Simulation summary

[r2SCAN] Mg₃PdO₂(BO₃)₂ [#12]: rms displacement at 298 K (B, a) = 0.065 Å, rms displacement at 298 K (B, b) = 0.070 Å, rms displacement at 298 K (B, c) = 0.061 Å, rms displacement at 298 K (O, a) = 0.069 Å, rms displacement at 298 K (O, b) = 0.079 Å, rms displacement at 298 K (O, c) = 0.065 Å
[r²SCAN+U] Fe₄O₃F₅ [#63]: rms displacement at 298 K (F, a) = 0.090 Å, rms displacement at 298 K (F, b) = 0.108 Å, rms displacement at 298 K (F, c) = 0.089 Å
[r2SCAN] HoAsSe [#62]: rms displacement at 298 K (Se, a) = 0.081 Å, rms displacement at 298 K (Se, b) = 0.072 Å, rms displacement at 298 K (Se, c) = 0.072 Å
[r2SCAN] SrBiO3 [P21/c]: rms displacement at 298 K (O, a) = 0.106 Å, rms displacement at 298 K (O, b) = 0.107 Å, rms displacement at 298 K (O, c) = 0.113 Å
[r2SCAN] KLaO₂ [#166]: rms displacement at 298 K (K, c) = 0.108 Å, rms displacement at 298 K (K, perpendicular to c) = 0.131 Å, rms displacement at 298 K (La, c) = 0.097 Å, rms displacement at 298 K (La, perpendicular to c) = 0.068 Å, rms displacement at 298 K (O, c) = 0.100 Å, rms displacement at 298 K (O, perpendicular to c) = 0.094 Å
[r2SCAN] Tb₃Mn₂C₆ [#176]: rms displacement at 298 K (Tb, c) = 0.069 Å, rms displacement at 298 K (Tb, perpendicular to c) = 0.069 Å, rms displacement at 298 K (Mn, c) = 0.068 Å, rms displacement at 298 K (Mn, perpendicular to c) = 0.064 Å, rms displacement at 298 K (C, c) = 0.081 Å, rms displacement at 298 K (C, perpendicular to c) = 0.075 Å
[r²SCAN+U] Co2InSnO6 [R3]: rms displacement at 298 K (Co, c) = 0.068 Å, rms displacement at 298 K (Co, perpendicular to c) = 0.059 Å, rms displacement at 298 K (In, c) = 0.065 Å, rms displacement at 298 K (In, perpendicular to c) = 0.061 Å, rms displacement at 298 K (Sn, c) = 0.061 Å, rms displacement at 298 K (Sn, perpendicular to c) = 0.054 Å
[r2SCAN] Ba₅Au₂O₈ [#139]: rms displacement at 298 K (Ba, c) = 0.108 Å, rms displacement at 298 K (Ba, perpendicular to c) = 0.098 Å, rms displacement at 298 K (Au, c) = 0.078 Å, rms displacement at 298 K (Au, perpendicular to c) = 0.074 Å, rms displacement at 298 K (O, c) = 0.103 Å, rms displacement at 298 K (O, perpendicular to c) = 0.093 Å
[r²SCAN+U] SrCeI₄ [#15]: rms displacement at 298 K (Sr, a) = 0.149 Å, rms displacement at 298 K (Sr, b) = 0.149 Å, rms displacement at 298 K (Sr, c) = 0.145 Å, rms displacement at 298 K (Ce, a) = 0.111 Å, rms displacement at 298 K (Ce, b) = 0.124 Å, rms displacement at 298 K (Ce, c) = 0.109 Å
[r2SCAN] Sr₆Co(CN₂)₂N₃ [#18]: rms displacement at 298 K (Sr, a) = 0.091 Å, rms displacement at 298 K (Sr, b) = 0.092 Å, rms displacement at 298 K (Sr, c) = 0.095 Å, rms displacement at 298 K (Co, a) = 0.081 Å, rms displacement at 298 K (Co, b) = 0.086 Å, rms displacement at 298 K (Co, c) = 0.085 Å
[r2SCAN] Nb₂RuB₂ [#128]: rms displacement at 298 K (Nb, c) = 0.054 Å, rms displacement at 298 K (Nb, perpendicular to c) = 0.051 Å, rms displacement at 298 K (Ru, c) = 0.058 Å, rms displacement at 298 K (Ru, perpendicular to c) = 0.051 Å, rms displacement at 298 K (B, c) = 0.065 Å, rms displacement at 298 K (B, perpendicular to c) = 0.066 Å
[r2SCAN] Ag₃AsO₄ (silver arsenate) [#15]: rms displacement at 298 K (O, a) = 0.144 Å, rms displacement at 298 K (O, b) = 0.147 Å, rms displacement at 298 K (O, c) = 0.131 Å
[r²SCAN+U] Y2FeRuO7 [Imma]: rms displacement at 298 K (Y, a) = 0.077 Å, rms displacement at 298 K (Y, b) = 0.082 Å, rms displacement at 298 K (Y, c) = 0.079 Å, rms displacement at 298 K (Fe, a) = 0.063 Å, rms displacement at 298 K (Fe, b) = 0.065 Å, rms displacement at 298 K (Fe, c) = 0.063 Å
[r2SCAN] KH₃F₄ [#167]: rms displacement at 298 K (K, c) = 0.182 Å, rms displacement at 298 K (K, perpendicular to c) = 0.154 Å, rms displacement at 298 K (H, c) = 0.223 Å, rms displacement at 298 K (H, perpendicular to c) = 0.186 Å, rms displacement at 298 K (F, c) = 0.250 Å, rms displacement at 298 K (F, perpendicular to c) = 0.165 Å
[r2SCAN] YCuZnP₂ [#156]: rms displacement at 298 K (P, c) = 0.077 Å, rms displacement at 298 K (P, perpendicular to c) = 0.077 Å
[r²SCAN+rVV10] YAlC [#63]: rms displacement at 298 K (Y, a) = 0.059 Å, rms displacement at 298 K (Y, b) = 0.070 Å, rms displacement at 298 K (Y, c) = 0.062 Å, rms displacement at 298 K (Al, a) = 0.068 Å, rms displacement at 298 K (Al, b) = 0.067 Å, rms displacement at 298 K (Al, c) = 0.084 Å
[r2SCAN] Ge₇Si₉ [#6]: rms displacement at 298 K (Ge, a) = 0.082 Å, rms displacement at 298 K (Ge, b) = 0.082 Å, rms displacement at 298 K (Ge, c) = 0.079 Å, rms displacement at 298 K (Si, a) = 0.082 Å, rms displacement at 298 K (Si, b) = 0.081 Å, rms displacement at 298 K (Si, c) = 0.078 Å
[r²SCAN+rVV10] Ba₂ZnSbP [#11]: rms displacement at 298 K (Ba, a) = 0.133 Å, rms displacement at 298 K (Ba, b) = 0.105 Å, rms displacement at 298 K (Ba, c) = 0.111 Å, rms displacement at 298 K (Zn, a) = 0.113 Å, rms displacement at 298 K (Zn, b) = 0.119 Å, rms displacement at 298 K (Zn, c) = 0.124 Å
[r2SCAN] α-Ga₄GeO₈: rms displacement at 298 K (Ga, a) = 0.064 Å, rms displacement at 298 K (Ga, b) = 0.056 Å, rms displacement at 298 K (Ga, c) = 0.063 Å, rms displacement at 298 K (Ge, a) = 0.068 Å, rms displacement at 298 K (Ge, b) = 0.054 Å, rms displacement at 298 K (Ge, c) = 0.059 Å
[r²SCAN+U] triple perovskite barium cobalt tantalate: rms displacement at 298 K (Ba, c) = 0.076 Å, rms displacement at 298 K (Ba, perpendicular to c) = 0.077 Å, rms displacement at 298 K (Co, c) = 0.071 Å, rms displacement at 298 K (Co, perpendicular to c) = 0.067 Å, rms displacement at 298 K (Ta, c) = 0.052 Å, rms displacement at 298 K (Ta, perpendicular to c) = 0.055 Å
[r²SCAN+U] MnH₂P₂O₇ (manganese dihydrogen diphosphate) [#15]: rms displacement at 298 K (Mn, a) = 0.090 Å, rms displacement at 298 K (Mn, b) = 0.085 Å, rms displacement at 298 K (Mn, c) = 0.097 Å, rms displacement at 298 K (H, a) = 0.162 Å, rms displacement at 298 K (H, b) = 0.132 Å, rms displacement at 298 K (H, c) = 0.155 Å
[r2SCAN] CaMg5S6 [C2/m]: rms displacement at 298 K (Ca, a) = 0.084 Å, rms displacement at 298 K (Ca, b) = 0.084 Å, rms displacement at 298 K (Ca, c) = 0.084 Å, rms displacement at 298 K (Mg, a) = 0.098 Å, rms displacement at 298 K (Mg, b) = 0.098 Å, rms displacement at 298 K (Mg, c) = 0.098 Å
[r2SCAN] Tb3ONSe2 [C2/m]: rms displacement at 298 K (Tb, a) = 0.074 Å, rms displacement at 298 K (Tb, b) = 0.069 Å, rms displacement at 298 K (Tb, c) = 0.074 Å, rms displacement at 298 K (O, a) = 0.076 Å, rms displacement at 298 K (O, b) = 0.077 Å, rms displacement at 298 K (O, c) = 0.081 Å
[r2SCAN] Si (silicon) [#12]: rms displacement at 298 K (Si, a) = 0.082 Å, rms displacement at 298 K (Si, b) = 0.084 Å, rms displacement at 298 K (Si, c) = 0.081 Å